First-principles data

| crystal | case | method | remark | result |
|---|---|---|---|---|
| the aqueous cleavage of the In-O bond of In(OH)2(H2O)-OIn(OH)2(H2O) (a cluster model of In2O3) by H2PO4⁻ | 3 further explicit waters, etchant at 1 mol/L, an alternative to the lowest path found, a path on which the metal first binds the new group | LC-ωPBE-D3(BJ)/SMD//B3LYP-D4 | this method missed its lab check; rough, as a constrained structure stands in for a saddle; the metal has fewer neighbors than in many solids, so may react far more easily than its film; the metal may hold too few waters; ωB97M-V's barriers on metals are below measured ones; forms with a further bridge, which can be much lower, were left out | activation free energy at 25 °C (largest rise from the reactants or any earlier minimum) 46.4 kJ/mol |
| aqueous cleavage of the Si-Si bond of SiH2(OH)-SiH2PH2 (a cluster model of phosphorus-doped silicon) by water | pure water, 3 explicit water molecules added, direct reaction, no adduct formed | ωB97M-V/SMD//B3LYP-D4 | this method missed its lab check | activation free energy at 25 °C (largest rise from the reactants or any earlier minimum) 101.2 kJ/mol; log10 of the pseudo-first-order Eyring rate constant per bond in s⁻¹ at 25 °C in pure water -4.9 |
| Al–N bond cleavage by aqueous H3PO4 in [Al(OH)3–NH2]⁻ (a cluster model of AlN in alkaline solution) | with 3 extra explicit water molecules and 1 M etchant, route where the new group first attaches to the metal | PBE0-D3(BJ)/SMD//B3LYP-D4 | this method missed its lab check; the metal has fewer neighbors than in many solids, so may react far more easily than its film; the metal may hold too few waters; ωB97M-V's barriers on metals are below measured ones | activation free energy at 25 °C (largest rise from the reactants or any earlier minimum) 22.6 kJ/mol; log10(k_Eyring/s⁻¹) per bond at 25 °C with 1 mol/L etchant 8.8 |
| HF-induced splitting of Si(OSiH3)2F-OSiH3 (SiO2 model cluster) at its Si–O bond under aqueous conditions | explicit solvation by 3 further H2O, 1 mol dm⁻³ etchant, by an associative mechanism | ωB97M-V/SMD//B3LYP-D4 | this method missed its lab check | activation free energy at 25 °C (largest rise from the reactants or any earlier minimum) 42.1 kJ/mol; log10(k_Eyring/s⁻¹) per bond at 25 °C with 1 mol/L etchant 5.4; dilute-limit log k at 25 °C (k = second-order Eyring rate constant per bond in M⁻¹ s⁻¹) 5.4 |
| HF2⁻-mediated Ge–Si bond scission in the SiGe model cluster Ge(SiH3)(OH)2-SiH3 in water | 4 additional explicit water molecules, 1 M etchant, associative pathway, not the lowest path found | LC-ωPBE-D3(BJ)/SMD//B3LYP-D4 | this method missed its lab check; ωB97M-V's barriers for Ge and SiGe are far above those from measured etch rates | activation free energy at 25 °C (largest rise from the reactants or any earlier minimum) 152.8 kJ/mol |
| cleavage of the Hf–O bond of the hafnium silicate cluster model Hf(OH)3-OSi(OH)3 by OH⁻ in water | 3 additional explicit water molecules, 1 M etchant, hydrolysis | ωB97M-V/C-PCM//B3LYP-D4 | this method missed its lab check; the metal has fewer neighbors than in many solids, so may react far more easily than its film; the metal may hold too few waters; ωB97M-V's barriers on metals are below measured ones; forms with a further bridge, which can be much lower, were left out | activation free energy at 25 °C (largest rise from the reactants or any earlier minimum) 64.1 kJ/mol; log10(k_Eyring/s⁻¹) per bond at 25 °C with 1 mol/L etchant 1.6 |
| Si–Si bond cleavage in SiH2(SiH3)-SiH3 (a cluster model of silicon) via acid hydrolysis with aqueous H3O⁺ | 3 additional explicit water molecules, 1 M etchant, direct pathway without adduct formation | r2SCAN-D4/SMD//B3LYP-D4 | this method missed its lab check; probably too high, as the hydronium must stay beside the bond | activation free energy at 25 °C (largest rise from the reactants or any earlier minimum) 168.4 kJ/mol; log10(k_Eyring/s⁻¹) per bond at 25 °C with 1 mol/L etchant -16.7 |
| aqueous oxidation of the Si-Si bond of SiH2-SiH2 in the ring SiH2(SiH2)3 (a cluster model of amorphous silicon) by HO2⁻ | 3 further explicit waters, etchant at 1 mol/L, a second alternative to the lowest path found, multistep oxidation | ωB97M-V/C-PCM//B3LYP-D4 | this method missed its lab check | activation free energy at 25 °C (largest rise from the reactants or any earlier minimum) 50.5 kJ/mol |
| the aqueous cleavage of the Si-O bond of Si(OH)F2-OSiH3 (a cluster model of SiO2) by water (helped by F⁻) | 3 further explicit waters, etchant at 1 mol/L, associative path | LC-ωPBE-D3(BJ)/SMD//B3LYP-D4 | this method missed its lab check | effective activation Gibbs energy at 25 °C (maximum rise above the lowest preceding minimum, reactants and off-path minima included) 57.9 kJ/mol; log10(k_Eyring/s⁻¹) per bond at 25 °C with 1 mol/L etchant 2.6 |
| aqueous cleavage of the Si-H bond of Si(OSiH3)3-H (a cluster model of silicon's native oxide) by HF with HCl | 3 extra explicit H2O, preassociated etchant at 1 mol/L, alternative to the lowest path found, direct route, no adduct | ωB97M-V/C-PCM//B3LYP-D4 | this method missed its lab check | activation free energy at 25 °C (largest rise from the reactants or any earlier minimum) 110.9 kJ/mol |
| aqueous reaction of H3PO4 with B(OH)2-OSi(OH)3 (a model cluster for borosilicate glass) that breaks the B–O bond | 3 additional explicit water molecules, 1 M etchant, associative pathway, not the lowest path found | r2SCAN-D4/SMD//B3LYP-D4 | this method missed its lab check | activation free energy at 25 °C (largest rise from the reactants or any earlier minimum) 43.8 kJ/mol |
| aqueous cleavage of the Si-N bond of Si(OH)3-NH2 (a cluster model of silicon nitride) by water (helped by acetic acid) | explicit solvation by 3 further H2O, 1 mol dm⁻³ etchant, by an associative mechanism | PBE0-D3(BJ)/SMD//B3LYP-D4 | this method missed its lab check; ωB97M-V's Si-N barriers are far below those from measured etch rates | activation free energy at 25 °C (largest rise from the reactants or any earlier minimum) 22.4 kJ/mol; log10(k_Eyring/s⁻¹) per bond at 25 °C with 1 mol/L etchant 8.9 |
| aqueous cleavage of the Si-O bond of Si(OH)-O at a corner of the prism Si6O9, on the edge between its two triangles, whose other corners bear H (a cluster model of SiO2) by acid hydrolysis with H3O⁺ | explicit solvation by 3 further H2O, 1 mol dm⁻³ etchant, by an associative mechanism | PBE0-D3(BJ)/SMD//B3LYP-D4 | this method missed its lab check; probably too high, as the hydronium must stay beside the bond | activation free energy at 25 °C (largest rise from the reactants or any earlier minimum) 100.6 kJ/mol; log10(k_Eyring/s⁻¹) per bond at 25 °C with 1 mol/L etchant -4.8 |
| HF-induced splitting of Ga(OH)2(H2O)-PH2 (GaP model cluster) at its Ga–P bond under aqueous conditions | with 3 extra explicit water molecules and 1 M etchant, route where the new group first attaches to the metal | r2SCAN-D4/SMD//B3LYP-D4 | this method missed its lab check; the metal has fewer neighbors than in many solids, so may react far more easily than its film; the metal may hold too few waters; ωB97M-V's barriers on metals are below measured ones | activation free energy at 25 °C (largest rise from the reactants or any earlier minimum) 59.3 kJ/mol; log10(k_Eyring/s⁻¹) per bond at 25 °C with 1 mol/L etchant 2.4 |
| the aqueous cleavage of the Si-C bond of SiF3-CH(SiH3)2 (a cluster model of SiC or SiCO) by water | 3 further explicit waters, in pure water, associative path | PBE0-D3(BJ)/SMD//B3LYP-D4 | this method missed its lab check | activation free energy at 25 °C (largest rise from the reactants or any earlier minimum) 142.5 kJ/mol; log10 of the pseudo-first-order Eyring rate constant per bond in s⁻¹ at 25 °C in pure water -12.2 |
| Si nitride Si-N bond cleavage by OH⁻ (SiF3-NHSiH3 cluster, aqueous phase) | explicit solvation by 3 further H2O, 1 mol dm⁻³ etchant, by an associative mechanism | LC-ωPBE-D3(BJ)/SMD//B3LYP-D4 | this method missed its lab check; ωB97M-V's Si-N barriers are far below those from measured etch rates | activation free energy at 25 °C (largest rise from the reactants or any earlier minimum) 58.1 kJ/mol; log10(k_Eyring/s⁻¹) per bond at 25 °C with 1 mol/L etchant 2.6 |
| the aqueous cleavage of the Si-N bond of Si(NH2)3-N(CH3)2 (a cluster model of SiCN) by H3PO4 | 3 further explicit waters, etchant at 1 mol/L, an alternative to the lowest path found, associative path | r2SCAN-D4/SMD//B3LYP-D4 | this method missed its lab check; ωB97M-V's Si-N barriers are far below those from measured etch rates | activation free energy at 25 °C (largest rise from the reactants or any earlier minimum) 50.7 kJ/mol |
| the aqueous cleavage of the Ge-Si bond of Ge(GeH3)(SiH3)(OH)-SiH3 (a cluster model of SiGe) by water | 3 further explicit waters, in pure water, direct path with no adduct | r2SCAN-D4/SMD//B3LYP-D4 | this method missed its lab check; ωB97M-V's barriers for Ge and SiGe are far above those from measured etch rates | activation free energy at 25 °C (largest rise from the reactants or any earlier minimum) 161.8 kJ/mol; log10 of the pseudo-first-order Eyring rate constant per bond in s⁻¹ at 25 °C in pure water -15.6 |
| aqueous cleavage of the Sn-O bond of Sn(CH3)(OH)2-OSn(OH)2CH3 (a cluster model of a tin-oxo resist) by HO2⁻ (keeping its O-O bond) | with 3 extra explicit water molecules and 1 M etchant, route where the new group first attaches to the metal | r2SCAN-D4/SMD//B3LYP-D4 | this method missed its lab check; rough, as its top isn't a saddle; the metal has fewer neighbors than in many solids, so may react far more easily than its film; the metal may hold too few waters; ωB97M-V's barriers on metals are below measured ones; forms with a further bridge, which can be much lower, were left out | activation free energy at 25 °C (largest rise from the reactants or any earlier minimum) 36.4 kJ/mol; log10(k_Eyring/s⁻¹) per bond at 25 °C with 1 mol/L etchant 6.4 |
| aqueous reaction Al(OH)2(H2O)-OSi(OH)3 + HCl (Al–O cleavage, Al silicate cluster model) | pathway with the new ligand coordinating to the metal first, 3 additional explicit waters, preformed etchant complex at 1 mol/L | ωB97M-V/SMD//B3LYP-D4 | this method missed its lab check; the metal has fewer neighbors than in many solids, so may react far more easily than its film; the metal may hold too few waters; ωB97M-V's barriers on metals are below measured ones; forms with a further bridge, which can be much lower, were left out | activation free energy at 25 °C (largest rise from the reactants or any earlier minimum) 42.2 kJ/mol; per-bond log10 TST rate (rate in s⁻¹) for 1 M preassociated etchant at T = 25 °C 5.4 |
| breaking of the silicon-hydrogen bond in Si(GeH3)2(OH)-H (a molecular model of SiGe) by the F⁻ ion in water | 3 additional explicit water molecules, 1 M etchant, associative pathway, not the lowest path found | ωB97M-V/C-PCM//B3LYP-D4 | this method missed its lab check | activation free energy at 25 °C (largest rise from the reactants or any earlier minimum) 77.1 kJ/mol |
| the aqueous cleavage of the Ge-Ge bond of Ge(GeH3)(SiH3)(OH)-GeH3 (a cluster model of SiGe) by HF2⁻ | 3 further explicit waters, etchant at 1 mol/L, an alternative to the lowest path found, direct path with no adduct | PBE0-D3(BJ)/SMD//B3LYP-D4 | this method missed its lab check; rough, as a constrained structure stands in for a saddle; ωB97M-V's barriers for Ge and SiGe are far above those from measured etch rates | activation free energy at 25 °C (largest rise from the reactants or any earlier minimum) 141.2 kJ/mol |
| aqueous-phase Si–H bond breaking induced by F⁻ in the Si(SiH3)2(OH)–H cluster representing Si | explicit solvation by 3 further H2O, 1 mol dm⁻³ etchant, by an associative mechanism | ωB97M-V/C-PCM//B3LYP-D4 | this method missed its lab check | activation free energy at 25 °C (largest rise from the reactants or any earlier minimum) 74.8 kJ/mol; log10(k_Eyring/s⁻¹) per bond at 25 °C with 1 mol/L etchant -0.3 |
| P–O bond cleavage in PO(OH)2-OPO(OH)2 (a cluster model of phosphosilicate glass) by HF2⁻ in aqueous solution | explicit solvation by 3 further H2O, 1 mol dm⁻³ etchant, by an associative mechanism | LC-ωPBE-D3(BJ)/SMD//B3LYP-D4 | this method missed its lab check | activation free energy at 25 °C (largest rise from the reactants or any earlier minimum) 89.4 kJ/mol; log10(k_Eyring/s⁻¹) per bond at 25 °C with 1 mol/L etchant -2.9 |
| the aqueous oxidation of the Si-H bond of Si(SiH3)(NH2)(OH)-H (a cluster model of silicon with nitrogen) by HO2⁻ | 3 further explicit waters, etchant at 1 mol/L, multistep oxidation | r2SCAN-D4/SMD//B3LYP-D4 | this method missed its lab check; probably overstates the barrier, as another protonated group would leave first | effective activation Gibbs energy at 25 °C (maximum rise above the lowest preceding minimum, reactants and off-path minima included) 33.3 kJ/mol; log10(k_Eyring/s⁻¹) per bond at 25 °C with 1 mol/L etchant 7.0 |
| hydrolytic cleavage of the silicon–oxygen bond of the SiO2 model compound Si(OSiH3)2Cl-OSiH3 by H3O⁺ in aqueous acid | explicit solvation by 3 further H2O, 1 mol dm⁻³ etchant, by an associative mechanism | ωB97M-V/C-PCM//B3LYP-D4 | this method missed its lab check; a lower path may exist; probably too high, as the hydronium must stay beside the bond | activation free energy at 25 °C (largest rise from the reactants or any earlier minimum) 119.8 kJ/mol; log10(k_Eyring/s⁻¹) per bond at 25 °C with 1 mol/L etchant -8.2 |
| aqueous-phase reaction of H2O with the hydrogen-terminated Si10 cage that cleaves the SiF2-Si bond at an edge site representing the (100) surface | 3 additional explicit water molecules, pure water, associative mechanism | r2SCAN-D4/SMD//B3LYP-D4 | this method missed its lab check | activation free energy at 25 °C (largest rise from the reactants or any earlier minimum) 53.3 kJ/mol; log10 of the pseudo-first-order Eyring rate constant per bond in s⁻¹ at 25 °C in pure water 3.4 |
| the aqueous cleavage of the Si-Si bond of Si(SiH3)(PH2)(OH)-SiH3 (a cluster model of silicon with phosphorus) by water | 3 further explicit waters, in pure water, associative path | ωB97M-V/SMD//B3LYP-D4 | this method missed its lab check | activation free energy at 25 °C (largest rise from the reactants or any earlier minimum) 108.9 kJ/mol; log10 of the pseudo-first-order Eyring rate constant per bond in s⁻¹ at 25 °C in pure water -6.3 |
| HF2⁻-mediated Si–Si scission of SiH2(OH)-Si(SiH3)(GeH3)2 (a cluster representing SiGe) in aqueous medium | explicit solvation by 3 further H2O, 1 mol dm⁻³ etchant, by an associative mechanism | ωB97M-V/C-PCM//B3LYP-D4 | this method missed its lab check | activation free energy at 25 °C (largest rise from the reactants or any earlier minimum) 55.9 kJ/mol; log10(k_Eyring/s⁻¹) per bond at 25 °C with 1 mol/L etchant 3.0 |
| HBr-induced splitting of In(OH)2(H2O)-OIn(OH)2(H2O) (In2O3 model cluster) at its In–O bond under aqueous conditions | pathway with the new ligand coordinating to the metal first, 3 additional explicit waters, preformed etchant complex at 1 mol/L | LC-ωPBE-D3(BJ)/SMD//B3LYP-D4 | this method missed its lab check; a structure keeps a stray imaginary mode; the metal has fewer neighbors than in many solids, so may react far more easily than its film; the metal may hold too few waters; ωB97M-V's barriers on metals are below measured ones; forms with a further bridge, which can be much lower, were left out | activation free energy at 25 °C (largest rise from the reactants or any earlier minimum) 32.1 kJ/mol; per-bond log10 TST rate (rate in s⁻¹) for 1 M preassociated etchant at T = 25 °C 7.2 |
| Sn-N scission by H3PO4 at an oxidized Sn nitride surface (aqueous, cluster model Sn(OH)3-NHSn(OH)3) | with 3 extra explicit water molecules and 1 M etchant, route where the new group first attaches to the metal | LC-ωPBE-D3(BJ)/SMD//B3LYP-D4 | this method missed its lab check; rough, as its top isn't a saddle; the metal has fewer neighbors than in many solids, so may react far more easily than its film; the metal may hold too few waters; ωB97M-V's barriers on metals are below measured ones; forms with a further bridge, which can be much lower, were left out | activation free energy at 25 °C (largest rise from the reactants or any earlier minimum) 63.3 kJ/mol; log10(k_Eyring/s⁻¹) per bond at 25 °C with 1 mol/L etchant 1.7 |
| oxidation of the SiGe model compound Ge(SiH3)2(OH)–H at the Ge–H bond with HO2⁻ in aqueous solution | explicit solvation by 3 further H2O, 1 mol/L etchant, a pathway other than the lowest identified, oxidation proceeding in one step | r2SCAN-D4/SMD//B3LYP-D4 | this method missed its lab check; ωB97M-V's barriers for Ge and SiGe are far above those from measured etch rates | activation free energy at 25 °C (largest rise from the reactants or any earlier minimum) 62.5 kJ/mol |